With PBEsol, we obtain for orthorhombic InSbSeTe2 [Imm2] a DOS within ~0.4 eV of E_F of 0.448 states/eV per atom.
With PBE+D3(BJ), we obtain for a neutral missing molybdenum atom (V_{Mo}) in trigonal MoTaS2Se2 [P3m1] (24-site supercell) a DOS within ~0.4 eV of E_F of 0.553 states/eV per atom.
With optB88-vdW, we obtain for Bi substituting for Hf (site 2 of 3) in HfTaCN [P1] (1 in 6) a DOS within ~0.4 eV of E_F of 0.288 states/eV per atom.
Calculations on a neutral yttrium-on-lutetium antisite defect (Y_{Lu}) in tetragonal YLuB4C4 [P4/m] (40-site supercell) with PBEsol yield a DOS within ~0.4 eV of E_F of 0.160 states/eV per atom.
With SCAN, we obtain for rhombohedral Sb [R-3m] (remark: doubtful) a DOS within ~0.4 eV of E_F of 0.187 states/eV per atom.
Calculations on As substituting for Ge in PbSiGe2 [P-4m2] (1 in 16) with r2SCAN yield a DOS within ~0.4 eV of E_F of 0.145 states/eV per atom.
With r2SCAN, we obtain for tetragonal MoAl2 [P4/mmm] a DOS within ~0.4 eV of E_F of 0.402 states/eV per atom.
Calculations on Ge-I with GFN1-xTB (tight binding) yield a DOS within ~0.4 eV of E_F of 0.060 states/eV per atom and a largest normal-mode wavenumber at the simulation cell's Brillouin-zone center of 227.4 1/cm.
Calculations on monoclinic In2Ga2N3As [Cm] with PBEsol yield a DOS within ~0.4 eV of E_F of 0.124 states/eV per atom and an excess enthalpy over a mechanical mixture of Cm In4N3As and Cm Ga4N3As of 91.53 meV per atom.
Calculations on a phosphorus atom occupying a nitrogen lattice site (P_{N}) (site 1 of 3) in triclinic Ti6CN5 [P-1] (1 in every 10 substituted) with r2SCAN yield a DOS within ~0.4 eV of E_F of 0.402 states/eV per atom.
Calculations on a bismuth atom occupying a tin lattice site (Bi_{Sn}) in hexagonal Fe3Sn [P63/mmc] (1 in every 6 substituted) with PBEsol yield a DOS within ~0.4 eV of E_F of 0.756 states/eV per atom, a spin polarisation in the vicinity of the Fermi level of -17.57 %, a M_tot per cell of 40.77 μB and a maximum site-projected spin moment of 2.285 μB.
With r2SCAN+D3(BJ)-ATM, we obtain for a neutral Al-on-Cu antisite (next to 8 Cu) in β1-Cu3Al [Fm-3m] (32-atom cell) a DOS within ~0.4 eV of E_F of 0.259 states/eV per atom.
With PBE, we obtain for neutral Ir on the I site in Ir₂La₂I [No. 194] (30-atom supercell) (remark: doubtful: the average over energy may be far from the value at the Fermi level itself, and can even change the other way) a DOS within ~0.4 eV of E_F of 0.601 states/eV per atom.
Calculations on a silver atom occupying a molybdenum lattice site (Ag_{Mo}) in trigonal NbWMo [P3m1] (doped with 16.7% silver) with PBE yield a DOS within ~0.4 eV of E_F of 0.675 states/eV per atom.
With PBE+D3(BJ), we obtain for a neutral missing vanadium atom (Va_{V}) in trigonal WVS3Se [P3m1] (24-site supercell) a DOS within ~0.4 eV of E_F of 0.365 states/eV per atom.
Calculations on a neutral missing palladium atom (V_{Pd}) in cubic PdHf2 [Fm-3m] (24-site supercell) with PBE yield a DOS within ~0.4 eV of E_F of 1.351 states/eV per atom.
With PBE, we obtain for a neutral Hf-on-V antisite in HfVH4 [R-3m] (24-atom cell) (remark: doubtful) a DOS within ~0.4 eV of E_F of 0.413 states/eV per atom, a M_tot per cell of 3.456 μB and a maximum site-projected spin moment of 1.006 μB.
Calculations on As substituting for Se (site 1 of 6) in PdTaNbSe6 [Cm] (1 in 30) with rVV10 yield a DOS within ~0.4 eV of E_F of 0.263 states/eV per atom.
Calculations on hexagonal NbW3S8 [P-6m2] with GFN1-xTB (tight binding) yield a DOS within ~0.4 eV of E_F of 0.264 states/eV per atom.
Calculations on a neutral carbon-on-silicon antisite defect (C_{Si}) in trigonal TaSiC2 [P3m1] (36-site supercell) with vdW-DF-cx yield a DOS within ~0.4 eV of E_F of 0.357 states/eV per atom.
Calculations on monoclinic SnPbGe2 [Pm] with LDA yield a DOS within ~0.4 eV of E_F of 0.152 states/eV per atom and a largest normal-mode wavenumber at the simulation cell's Brillouin-zone center of 250.6 1/cm.
Calculations on a neutral missing molybdenum atom (V_{Mo}) in hexagonal NbMoS4 [P-6m2] (24-site supercell) with LDA yield a DOS within ~0.4 eV of E_F of 0.721 states/eV per atom.
With AM05, we obtain for trigonal BaCdAlSi2 [P3m1] a DOS within ~0.4 eV of E_F of 0.436 states/eV per atom.
With PBE, we obtain for RbCd4As3 [R-3m] a DOS within ~0.4 eV of E_F of 0.064 states/eV per atom.
Calculations on orthorhombic Fe2Si [Fmmm] with r2SCAN yield a DOS within ~0.4 eV of E_F of 0.693 states/eV per atom, a spin polarisation in the vicinity of the Fermi level of -24.36 % and a maximum site-projected spin moment of 1.782 μB.
With PBEsol, we obtain for a hafnium atom occupying a zirconium lattice site (Hf_{Zr}) (site 2 of 3) in rhombohedral Zr3WMo2N6 [R3] (doped with 16.7% hafnium) a DOS within ~0.4 eV of E_F of 0.260 states/eV per atom.
With PBE, we obtain for a neutral arsenic-on-gallium antisite defect (As_{Ga}) (site 1 of 2) in monoclinic GaB6As [C2] (32-site supercell) (remark: doubtful: the average over energy may be far from the value at the Fermi level itself, and can even change the other way) a DOS within ~0.4 eV of E_F of 0.050 states/eV per atom.
With LDA, we obtain for a neutral missing nickel atom (V_{Ni}) in cubic Ni3RuSi8 [Pm-3m] (24-site supercell) a DOS within ~0.4 eV of E_F of 0.265 states/eV per atom.
Calculations on rhombohedral In3Te4 [R-3m] with PBE+D3(BJ) yield a DOS within ~0.4 eV of E_F of 0.278 states/eV per atom.
Calculations on a lanthanum atom occupying a strontium lattice site (La_{Sr}) in tetragonal SrAg2AlSb [I4mm] (1 in every 5 substituted) with PBEsol yield a DOS within ~0.4 eV of E_F of 0.284 states/eV per atom.
Calculations on tetragonal Al3In [I4/mmm] with rev-vdW-DF2 yield a DOS within ~0.4 eV of E_F of 0.434 states/eV per atom.
Calculations on hexagonal WN [P63/mmc] with PBEsol yield a DOS within ~0.4 eV of E_F of 0.407 states/eV per atom.